DFT results

[ωB97M-V//ωB97X-D3(BJ)] gaseous BCl2(OH2), name: aquadichloroboron: B 2p character of the orbital vacated on vertical ionization = 37 %, Cl 3p character of the orbital vacated on vertical ionization = 23 %, B 2s character of the orbital vacated on vertical ionization = 21 %, contribution from outside the free atoms' occupied shells to the orbital emptied by vertical ionisation = 12 %, hole-orbital RMS radius (vertical ionisation) = 1.7 angstrom
[ωB97M-V//ωB97X-D3(BJ)] gaseous BH(OH), name: hydrido(hydroxo)boron: B 2p character of the orbital vacated on vertical ionization = 52 %, B 2s character of the orbital vacated on vertical ionization = 23 %, O 2p character of the orbital vacated on vertical ionization = 10 %, H 1s character of the orbital vacated on vertical ionization = 6 %, contribution from outside the free atoms' occupied shells to the orbital emptied by vertical ionisation = 9 %, hole-orbital RMS radius (vertical ionisation) = 1.4 angstrom
[ωB97M-V//ωB97X-D3(BJ)] gaseous BH2(SiH3), name: (silyl)borane: B 2p character of the orbital vacated on vertical ionization = 34 %, Si 3p character of the orbital vacated on vertical ionization = 33 %, H 1s character of the orbital vacated on vertical ionization = 25 %, contribution from outside the free atoms' occupied shells to the orbital emptied by vertical ionisation = 7 %, hole-orbital RMS radius (vertical ionisation) = 1.6 angstrom
[ωB97M-V//ωB97X-D3(BJ)] gaseous BF2(NH3), name: amminedifluoroboron: B 2p character of the orbital vacated on vertical ionization = 36 %, B 2s character of the orbital vacated on vertical ionization = 28 %, F 2p character of the orbital vacated on vertical ionization = 14 %, H 1s character of the orbital vacated on vertical ionization = 6 %, contribution from outside the free atoms' occupied shells to the orbital emptied by vertical ionisation = 12 %, hole-orbital RMS radius (vertical ionisation) = 1.6 angstrom